compound; symmetry; method; result
NbGaSb; P4/nmm; DFT-r2SCAN; "Drude plasma frequency 3.80 eV; root-mean-square Fermi velocity 5.02 ×10⁵ m/s; ρ_0 × λ 17.8 ×10⁻¹⁶ Ω m²; plasma frequency along the direction where it is lowest 2.08 eV; largest intraband plasma frequency 4.42 eV; resistivity–mean free path product along the best axis 13.4 ×10⁻¹⁶ Ω m²"
Y5SiBi4; I4/m; r2SCAN+rVV10; "Drude plasma frequency 2.98 eV; root-mean-square Fermi velocity 6.34 ×10⁵ m/s; ρ_0 × λ 36.9 ×10⁻¹⁶ Ω m²; plasma frequency along the direction where it is lowest 2.97 eV; largest intraband plasma frequency 3.00 eV; resistivity–mean free path product along the best axis 36.5 ×10⁻¹⁶ Ω m²"
RhCu6Zn; P-6m2; DFT-r2SCAN; "Drude plasma frequency 4.38 eV; root-mean-square Fermi velocity 4.67 ×10⁵ m/s; ρ_0 × λ 12.8 ×10⁻¹⁶ Ω m²; plasma frequency along the direction where it is lowest 3.86 eV; largest intraband plasma frequency 5.28 eV; resistivity–mean free path product along the best axis 9.53 ×10⁻¹⁶ Ω m²"
PdPtCu6; P4/mmm; DFT-r2SCAN; "Drude plasma frequency 6.78 eV; root-mean-square Fermi velocity 7.48 ×10⁵ m/s; ρ_0 × λ 9.02 ×10⁻¹⁶ Ω m²; plasma frequency along the direction where it is lowest 6.77 eV; largest intraband plasma frequency 6.79 eV; resistivity–mean free path product along the best axis 8.65 ×10⁻¹⁶ Ω m²"
Ca2La2Sb2N; I4/mmm; r2SCAN+rVV10; "Drude plasma frequency 2.68 eV; root-mean-square Fermi velocity 3.94 ×10⁵ m/s; ρ_0 × λ 28.8 ×10⁻¹⁶ Ω m²; plasma frequency along the direction where it is lowest 1.66 eV; largest intraband plasma frequency 3.07 eV; resistivity–mean free path product along the best axis 22.9 ×10⁻¹⁶ Ω m²"
Hf6Zn5In; Immm; DFT-r2SCAN; "Drude plasma frequency 3.08 eV; root-mean-square Fermi velocity 3.63 ×10⁵ m/s; ρ_0 × λ 19.8 ×10⁻¹⁶ Ω m²; plasma frequency along the direction where it is lowest 2.88 eV; largest intraband plasma frequency 3.38 eV; resistivity–mean free path product along the best axis 15.6 ×10⁻¹⁶ Ω m²"
Nb6WRh; I4/mmm; DFT-r2SCAN; "Drude plasma frequency 5.40 eV; root-mean-square Fermi velocity 5.44 ×10⁵ m/s; ρ_0 × λ 10.3 ×10⁻¹⁶ Ω m²; plasma frequency along the direction where it is lowest 4.30 eV; largest intraband plasma frequency 5.87 eV; resistivity–mean free path product along the best axis 8.65 ×10⁻¹⁶ Ω m²"
BaSi; Cmcm; DFT-r2SCAN; "Drude plasma frequency 1.81 eV; root-mean-square Fermi velocity 3.24 ×10⁵ m/s; ρ_0 × λ 52.6 ×10⁻¹⁶ Ω m²; plasma frequency along the direction where it is lowest 1.35 eV; largest intraband plasma frequency 2.12 eV; resistivity–mean free path product along the best axis 37.8 ×10⁻¹⁶ Ω m²"
SrPd2Ga4; Pnma; DFT-r2SCAN; "Drude plasma frequency 4.21 eV; root-mean-square Fermi velocity 6.56 ×10⁵ m/s; ρ_0 × λ 19.1 ×10⁻¹⁶ Ω m²; plasma frequency along the direction where it is lowest 3.02 eV; largest intraband plasma frequency 5.57 eV; resistivity–mean free path product along the best axis 11.3 ×10⁻¹⁶ Ω m²"
ZrTi2Te; Cmcm; DFT-r2SCAN; "Drude plasma frequency 2.95 eV; root-mean-square Fermi velocity 3.40 ×10⁵ m/s; ρ_0 × λ 20.3 ×10⁻¹⁶ Ω m²; plasma frequency along the direction where it is lowest 2.35 eV; largest intraband plasma frequency 3.31 eV; resistivity–mean free path product along the best axis 16.8 ×10⁻¹⁶ Ω m²"
Zr3Pt4Si4; Immm; DFT-r2SCAN; "Drude plasma frequency 1.65 eV; root-mean-square Fermi velocity 3.21 ×10⁵ m/s; ρ_0 × λ 70.7 ×10⁻¹⁶ Ω m²; plasma frequency along the direction where it is lowest 1.39 eV; largest intraband plasma frequency 1.80 eV; resistivity–mean free path product along the best axis 63.6 ×10⁻¹⁶ Ω m²"
TiRu7O16; Immm; DFT-r2SCAN; "Drude plasma frequency 2.13 eV; root-mean-square Fermi velocity 2.46 ×10⁵ m/s; ρ_0 × λ 28.7 ×10⁻¹⁶ Ω m²; plasma frequency along the direction where it is lowest 1.82 eV; largest intraband plasma frequency 2.30 eV; resistivity–mean free path product along the best axis 24.8 ×10⁻¹⁶ Ω m²"
Li4FePtO6; C2; r2SCAN+U; "Drude plasma frequency 0.93 eV; root-mean-square Fermi velocity 0.85 ×10⁵ m/s; ρ_0 × λ 54.7 ×10⁻¹⁶ Ω m²; plasma frequency along the direction where it is lowest 0.76 eV; largest intraband plasma frequency 1.14 eV; resistivity–mean free path product along the best axis 41.9 ×10⁻¹⁶ Ω m²"
Sr2Cu4Zn5; C2/m; DFT-r2SCAN; "Drude plasma frequency 4.06 eV; root-mean-square Fermi velocity 5.43 ×10⁵ m/s; ρ_0 × λ 17.2 ×10⁻¹⁶ Ω m²; plasma frequency along the direction where it is lowest 3.43 eV; largest intraband plasma frequency 4.37 eV; resistivity–mean free path product along the best axis 14.8 ×10⁻¹⁶ Ω m²"
Sr3Zn2In9; Immm; DFT-r2SCAN; "Drude plasma frequency 3.99 eV; root-mean-square Fermi velocity 6.68 ×10⁵ m/s; ρ_0 × λ 22.1 ×10⁻¹⁶ Ω m²; plasma frequency along the direction where it is lowest 3.83 eV; largest intraband plasma frequency 4.17 eV; resistivity–mean free path product along the best axis 20.0 ×10⁻¹⁶ Ω m²"
Ba2Te2Se5; Imma; r2SCAN+rVV10; "Drude plasma frequency 3.88 eV; root-mean-square Fermi velocity 9.76 ×10⁵ m/s; ρ_0 × λ 34.1 ×10⁻¹⁶ Ω m²; plasma frequency along the direction where it is lowest 2.97 eV; largest intraband plasma frequency 4.98 eV; resistivity–mean free path product along the best axis 23.2 ×10⁻¹⁶ Ω m²"
Ag3F; P21/m; DFT-r2SCAN; "Drude plasma frequency 4.85 eV; root-mean-square Fermi velocity 9.03 ×10⁵ m/s; ρ_0 × λ 20.2 ×10⁻¹⁶ Ω m²; plasma frequency along the direction where it is lowest 3.17 eV; largest intraband plasma frequency 7.01 eV; resistivity–mean free path product along the best axis 10.3 ×10⁻¹⁶ Ω m²"
Sc3Mg; P63/mmc; DFT-r2SCAN; "Drude plasma frequency 2.64 eV; root-mean-square Fermi velocity 2.30 ×10⁵ m/s; ρ_0 × λ 17.4 ×10⁻¹⁶ Ω m²; plasma frequency along the direction where it is lowest 2.30 eV; largest intraband plasma frequency 3.23 eV; resistivity–mean free path product along the best axis 12.1 ×10⁻¹⁶ Ω m²"
Sc2Zn3In; Fmmm; DFT-r2SCAN; "Drude plasma frequency 4.34 eV; root-mean-square Fermi velocity 5.12 ×10⁵ m/s; ρ_0 × λ 14.2 ×10⁻¹⁶ Ω m²; plasma frequency along the direction where it is lowest 3.60 eV; largest intraband plasma frequency 5.30 eV; resistivity–mean free path product along the best axis 10.2 ×10⁻¹⁶ Ω m²"
La2Pd3Al4Ge; P-4m2; DFT-r2SCAN; "Drude plasma frequency 3.93 eV; root-mean-square Fermi velocity 4.53 ×10⁵ m/s; ρ_0 × λ 15.6 ×10⁻¹⁶ Ω m²; plasma frequency along the direction where it is lowest 2.10 eV; largest intraband plasma frequency 4.58 eV; resistivity–mean free path product along the best axis 11.8 ×10⁻¹⁶ Ω m²"
Mg2RhAl6; P-3m1; DFT-r2SCAN; "Drude plasma frequency 4.84 eV; root-mean-square Fermi velocity 7.13 ×10⁵ m/s; ρ_0 × λ 16.1 ×10⁻¹⁶ Ω m²; plasma frequency along the direction where it is lowest 4.21 eV; largest intraband plasma frequency 5.12 eV; resistivity–mean free path product along the best axis 14.5 ×10⁻¹⁶ Ω m²"
NiCu3Al6; P3m1; DFT-r2SCAN; "Drude plasma frequency 5.49 eV; root-mean-square Fermi velocity 7.67 ×10⁵ m/s; ρ_0 × λ 14.3 ×10⁻¹⁶ Ω m²; plasma frequency along the direction where it is lowest 4.49 eV; largest intraband plasma frequency 5.92 eV; resistivity–mean free path product along the best axis 12.9 ×10⁻¹⁶ Ω m²"
NiPd2Cu; P4/mmm; DFT-r2SCAN; "Drude plasma frequency 6.23 eV; root-mean-square Fermi velocity 5.48 ×10⁵ m/s; ρ_0 × λ 8.26 ×10⁻¹⁶ Ω m²; plasma frequency along the direction where it is lowest 6.21 eV; largest intraband plasma frequency 6.26 eV; resistivity–mean free path product along the best axis 8.20 ×10⁻¹⁶ Ω m²"
DyPt2In; P63/mmc; DFT-r2SCAN; "Drude plasma frequency 4.87 eV; root-mean-square Fermi velocity 5.86 ×10⁵ m/s; ρ_0 × λ 13.6 ×10⁻¹⁶ Ω m²; plasma frequency along the direction where it is lowest 4.45 eV; largest intraband plasma frequency 5.06 eV; resistivity–mean free path product along the best axis 12.6 ×10⁻¹⁶ Ω m²"
ScRuGa2; Fm-3m; DFT-r2SCAN; "Drude plasma frequency 5.13 eV; root-mean-square Fermi velocity 6.18 ×10⁵ m/s; ρ_0 × λ 11.9 ×10⁻¹⁶ Ω m²"
KAu3Si2; C2/m; DFT-r2SCAN; "Drude plasma frequency 1.31 eV; root-mean-square Fermi velocity 3.78 ×10⁵ m/s; ρ_0 × λ 113 ×10⁻¹⁶ Ω m²; plasma frequency along the direction where it is lowest 1.21 eV; largest intraband plasma frequency 1.43 eV; resistivity–mean free path product along the best axis 101 ×10⁻¹⁶ Ω m²"
ScNi4Ge2; P42/mnm; DFT-r2SCAN; "Drude plasma frequency 3.21 eV; root-mean-square Fermi velocity 2.40 ×10⁵ m/s; ρ_0 × λ 13.0 ×10⁻¹⁶ Ω m²; plasma frequency along the direction where it is lowest 2.76 eV; largest intraband plasma frequency 3.97 eV; resistivity–mean free path product along the best axis 9.69 ×10⁻¹⁶ Ω m²"
CoNi; Pmmn; DFT-r2SCAN; "Drude plasma frequency 6.20 eV; root-mean-square Fermi velocity 4.90 ×10⁵ m/s; ρ_0 × λ 9.26 ×10⁻¹⁶ Ω m²; plasma frequency along the direction where it is lowest 6.13 eV; largest intraband plasma frequency 6.28 eV; resistivity–mean free path product along the best axis 8.64 ×10⁻¹⁶ Ω m²"
Sr2Rh2Cu; Immm; DFT-r2SCAN; "Drude plasma frequency 3.23 eV; root-mean-square Fermi velocity 4.63 ×10⁵ m/s; ρ_0 × λ 25.2 ×10⁻¹⁶ Ω m²; plasma frequency along the direction where it is lowest 1.91 eV; largest intraband plasma frequency 4.79 eV; resistivity–mean free path product along the best axis 12.8 ×10⁻¹⁶ Ω m²"
PrOs4B4; P42/n; DFT-r2SCAN; "Drude plasma frequency 2.06 eV; root-mean-square Fermi velocity 1.68 ×10⁵ m/s; ρ_0 × λ 21.2 ×10⁻¹⁶ Ω m²; plasma frequency along the direction where it is lowest 2.01 eV; largest intraband plasma frequency 2.16 eV; resistivity–mean free path product along the best axis 18.8 ×10⁻¹⁶ Ω m²"
Li3Ga2; R-3m; DFT-r2SCAN; "Drude plasma frequency 5.72 eV; root-mean-square Fermi velocity 10.3 ×10⁵ m/s; ρ_0 × λ 15.6 ×10⁻¹⁶ Ω m²; plasma frequency along the direction where it is lowest 5.27 eV; largest intraband plasma frequency 5.93 eV; resistivity–mean free path product along the best axis 14.5 ×10⁻¹⁶ Ω m²"
Zr2Zn3In; Fmmm; DFT-r2SCAN; "Drude plasma frequency 3.17 eV; root-mean-square Fermi velocity 4.00 ×10⁵ m/s; ρ_0 × λ 20.4 ×10⁻¹⁶ Ω m²; plasma frequency along the direction where it is lowest 2.96 eV; largest intraband plasma frequency 3.42 eV; resistivity–mean free path product along the best axis 19.2 ×10⁻¹⁶ Ω m²"